Formula & Symmetry & Method & Remark & Alloy formation enthalpy from the Cm parent compounds In$_{5}$GaAs$_{2}$Sb$_{4}$ and In$_{5}$GaP$_{2}$Sb$_{4}$ [meV per atom] \\
\hline
GaIn$_{5}$AsPSb$_{4}$ & Cm, #8 & AM05 & doubtful: it includes the strain energy of another functional's geometry & -0.094 \\